Simulation summary

transition state for gas-phase ligand exchange between TiH3Cl and SiH4 to give TiH4 and SiH3Cl, singlet PES by ωB97X-D3(BJ) -> Ti-Cl distance (breaking bond) 2.42 Å, MBO(Ti–Cl) for the breaking bond 0.53, Si-H distance (breaking bond) 1.69 Å, MBO(Si–H) for the breaking bond 0.45, length of the forming Ti–H bond 1.76 Å, Mayer bond order of the forming Ti-H bond 0.48